Simulation summary

According to PBEsol, the (0001) surface plane of A-gadolinium oxide (17.5-Å-thick slab) has an ionization potential (IP) of 5.8 eV.

According to PBEsol+D3, a two-dimensional (2D) nanosheet of Ga₆TeS₂Se₃ (remark: doubtful) has an ionization potential (IP) of 5.7 eV.

At the LDA level, a two-dimensional (2D) nanosheet of ZrHf₂S₆ [P3̄1m, trigonal] (1 ML) shows an ionization potential (IP) of 6.5 eV.

At the HSE06 level, the (112̄0) surface plane of ordered Cd₀.₅Zn₀.₅S [R3m, rhombohedral] (3.9-Å-thick slab) shows an ionization potential (IP) of 6.8 eV.

According to PBE, a two-dimensional (2D) nanosheet of MnCdCl₄ has an ionization potential (IP) of 6.2 eV.

At the HSE06@PBE level, a two-dimensional (2D) nanosheet of W₃S₅Te [Cm, monoclinic] (2-layer slab) (remark: doubtful) shows an ionization potential (IP) of 4.5 eV.

According to LDA, the (010) surface plane of cesium triiodide (CsI₃) [Pnma, orthorhombic] (10.2-Å-thick slab) has an ionization potential (IP) of 5.8 eV.

At the rSCAN level, the (100) surface plane of AlGa₂As₃ [Imm2, orthorhombic] (4.1-Å-thick slab) shows an ionization potential (IP) of 5.7 eV.

At the HSE06@PBE level, the (010) surface plane of ordered In₀.₅Ga₀.₅P₀.₅As₀.₅ [Cm, monoclinic] (6.2-Å-thick slab) shows an ionization potential (IP) of 5.5 eV.

According to r²SCAN, the (111) surface plane of antifluorite magnesium stannide [Fm3̄m, cubic] (15.6-Å-thick slab) has an ionization potential (IP) of 3.4 eV.

According to HSE06@PBE, the (001) surface plane of monoclinic zirconia [P2₁/c, monoclinic] (8.0-Å-thick slab) has an ionization potential (IP) of 8.4 eV.

According to HSE06@PBE, a two-dimensional (2D) nanosheet of CdPbTe₂ [R3m, rhombohedral] (1 ML) (remark: doubtful: the k-mesh, or the interpolation on it, may be too coarse) has an ionization potential (IP) of 5.9 eV.

At the LDA level, a two-dimensional (2D) nanosheet of ordered Sb₂Se₁.₅Te₁.₅ [Pm, monoclinic] (1 ML) shows an ionization potential (IP) of 4.9 eV.

According to PBE, the (010) surface of Ag2GeS3 [Cmc21] (7.0 Å film) has an ionization potential (IP) of 5.7 eV.

At the PBE+D3(BJ) level, the (112̄0) surface plane of GaCuSTe [R3m, rhombohedral] (7.9-Å-thick slab) shows an ionization potential (IP) of 4.8 eV.

At the LDA level, a two-dimensional (2D) nanosheet of ordered Cd₀.₇₅Hg₀.₂₅Cl₁.₂₅Br₀.₇₅ [Cm, monoclinic] (2-layer slab) (remark: doubtful) shows an ionization potential (IP) of 7.7 eV.

According to PBE+D3(BJ), the (112̄0) surface plane of PbSnGe₂ [R3m, rhombohedral] (4.5-Å-thick slab) has an ionization potential (IP) of 4.4 eV.

At the r²SCAN level, the (100) surface plane of Ag₃CsS₂ [C2/m, monoclinic] (7.3-Å-thick slab) shows an ionization potential (IP) of 4.1 eV.

According to PBE, the (112̄0) surface plane of alpha-germanium telluride (12.7-Å-thick slab) has an ionization potential (IP) of 4.8 eV.

According to r²SCAN, the (112̄0) surface plane of GaInNAs [P3m1, trigonal] (5.6-Å-thick slab) has an ionization potential (IP) of 5.0 eV.

According to PBE, the (112̄0) surface plane of ordered Mg₀.₅Zn₀.₅O [R3̄m, rhombohedral] (4.5-Å-thick slab) has an ionization potential (IP) of 3.9 eV.

According to revPBE, the (112̄0) surface plane of ordered SnSi₁.₅Ge₀.₅C₂ [P3m1, trigonal] (6.9-Å-thick slab) has an ionization potential (IP) of 4.2 eV.

At the PBE0@PBE level, a two-dimensional (2D) nanosheet of ordered SnS₀.₅Se₁.₅ [P2₁/m, monoclinic] (3-layer slab) (remark: doubtful) shows an ionization potential (IP) of 7.0 eV.

At the r²SCAN+D3(BJ) level, a two-dimensional (2D) nanosheet of ordered Sb₂S₀.₅Se₀.₅Te₂ [C2/m, monoclinic] (1 ML) shows an ionization potential (IP) of 5.0 eV.